Computed values

V_P⁰ (site 5 of 7) in In6AlP7 (R3m) (cell size N_atoms = 42) was studied in DFT (PBEsol) (remark: doubtful), where its M_tot per cell equals 0.499 Bohr magnetons and its largest local spin magnetic moment μ_spin equals 0.052 Bohr magnetons.

Within revTPSS, Co_Sb⁰ in CoSb2O6 (P-31m) (cell size N_atoms = 27) (remark: not the ground state) is found to have a M_tot per cell of 11 Bohr magnetons and a largest local spin magnetic moment μ_spin of 2.766 Bohr magnetons.

Sc_Tl⁰ in Na2ScTlCl6 (R3) (cell size N_atoms = 40) was studied in r2SCAN meta-GGA, where its M_tot per cell equals 2 Bohr magnetons and its largest local spin magnetic moment μ_spin equals 0.684 Bohr magnetons.

Ni2B2ClF9 (P1) (close dopant pair) was studied in vdW-DF-cx (remark: not the ground state), where its M_tot per cell equals 8 Bohr magnetons and its largest local spin magnetic moment μ_spin equals 1.731 Bohr magnetons.

V_Cd⁰ (site 6 of 6) in Cd6S2SeTe3 (P3m1) (cell size N_atoms = 36) was studied in DFT (PBEsol) (remark: doubtful: the moment doesn't fit the electron count, so bands are partly filled on this k-mesh), where its M_tot per cell equals 0.639 Bohr magnetons and its largest local spin magnetic moment μ_spin equals 0.047 Bohr magnetons.

Within DFT (PBEsol), Pt_Cd in CdCN2 (R-3m) (1 in every 16 substituted) is found to have a M_tot per cell of 2 Bohr magnetons and a largest local spin magnetic moment μ_spin of 0.989 Bohr magnetons.

Within r2SCAN meta-GGA, a neutral O vacancy (next to 1 Hf and 2 Ti) in Hf2TiGeO8 (Pmmm) (36-atom cell) (remark: doubtful: the moment doesn't fit the electron count, so bands are partly filled on this k-mesh) is found to have a M_tot per cell of 0.778 Bohr magnetons and a largest local spin magnetic moment μ_spin of 0.436 Bohr magnetons.

Pb substituting for In in InAl5Sb6 (P3m1) (1 in 4) was studied in r²SCAN+rVV10 (remark: doubtful: the moment doesn't fit the electron count, so bands are partly filled on this k-mesh), where its M_tot per cell equals 0.597 Bohr magnetons and its largest local spin magnetic moment μ_spin equals 0.090 Bohr magnetons.

Li_Zr in zircon (ZrSiO4) (1 in every 6 substituted) was studied in MS2, where its M_tot per cell equals 3 Bohr magnetons and its largest local spin magnetic moment μ_spin equals 0.319 Bohr magnetons.

Within r²SCAN+rVV10, S_Br (site 1 of 3) in C6NH6Br3 (P21/m) (1 in every 6 substituted) is found to have a M_tot per cell of 1 Bohr magnetons and a largest local spin magnetic moment μ_spin of 0.377 Bohr magnetons.

Within r2SCAN meta-GGA, Ag_Hg in Cu2HgO4 (I41/a) (1 in every 4 substituted) is found to have a M_tot per cell of 1 Bohr magnetons and a largest local spin magnetic moment μ_spin of 0.346 Bohr magnetons.

Within DFT-LDA, Si_Ga in TlGaF6 (R-3) (1 in every 4 substituted) (remark: doubtful) is found to have a M_tot per cell of 0.000 Bohr magnetons and a largest local spin magnetic moment μ_spin of 0.000 Bohr magnetons.

Within HSE12, a neutral Rh-on-Co antisite in TaMoRh3Co3 (P-6m2) (24-atom cell) (remark: doubtful) is found to have a M_tot per cell of 14.3 Bohr magnetons.

Sn_Al (15-fold site) in Fe3Al2Si3 (P-1) (1 in every 8 substituted) was studied in DFT-LDA, where its M_tot per cell equals 0.940 Bohr magnetons and its largest local spin magnetic moment μ_spin equals 0.247 Bohr magnetons.

Within DFT (PBEsol), Co_Bi in Ba2BiTaO6 (R-3) (1 in every 4 substituted) (remark: doubtful: the moment doesn't fit the electron count, so bands are partly filled on this k-mesh) is found to have a M_tot per cell of 3.467 Bohr magnetons and a largest local spin magnetic moment μ_spin of 2.760 Bohr magnetons.

V_As⁰ (site 4 of 8) in ordered Ga0.25Al0.75As (P3m1) (cell size N_atoms = 64) was studied in HSE06 hybrid DFT (remark: doubtful), where its M_tot per cell equals 0.500 Bohr magnetons and its largest local spin magnetic moment μ_spin equals 0.041 Bohr magnetons.

Within r²SCAN+D3(BJ)-ATM, Ag_In (site 1 of 2) in bixbyite In2O3 (1 in every 16 substituted) is found to have a M_tot per cell of 2 Bohr magnetons and a largest local spin magnetic moment μ_spin of 0.760 Bohr magnetons.

Vanadium on the titanium site in tetragonal PbTiO3 (P4mm) (12.5% V-doped) was studied in r2SCAN meta-GGA, where its M_tot per cell equals 1 Bohr magnetons.

Within DFT (PBEsol), Al substituting for Mg in MgVO3 (Cmcm) (1 in 6) (remark: doubtful: the moment doesn't fit the electron count, so bands are partly filled on this k-mesh) is found to have a M_tot per cell of 6.85 Bohr magnetons and a largest local spin magnetic moment μ_spin of 1.069 Bohr magnetons.

Within r2SCAN meta-GGA, Cs6Tl3Ti3Br16Cl2 (I4mm) (dopants far apart) is found to have a M_tot per cell of 3 Bohr magnetons and a largest local spin magnetic moment μ_spin of 0.908 Bohr magnetons.

V_Se⁰ (6-fold site) in Ca6ZrSe8 (Fm-3m) (cell size N_atoms = 30) was studied in r2SCAN meta-GGA, where its M_tot per cell equals 0.000 Bohr magnetons and its largest local spin magnetic moment μ_spin equals 0.000 Bohr magnetons.

Zn_In (next to 1 In and 3 S) in ordered In0.5Ga0.5S0.25Se0.75 (P3m1) (1 in every 8 substituted) was studied in HSE06 hybrid DFT (remark: doubtful), where its M_tot per cell equals 0.500 Bohr magnetons and its largest local spin magnetic moment μ_spin equals 0.079 Bohr magnetons.

Within r2SCAN meta-GGA, V_Ge⁰ in GeGa4Se7 (Pc) (cell size N_atoms = 48) is found to have a M_tot per cell of 2 Bohr magnetons and a largest local spin magnetic moment μ_spin of 0.320 Bohr magnetons.

Within r²SCAN-L, Re_Ge in wurtz-stannite Ag2CdGeS4 (1 in every 4 substituted) is found to have a M_tot per cell of 1 Bohr magnetons and a largest local spin magnetic moment μ_spin of 0.597 Bohr magnetons.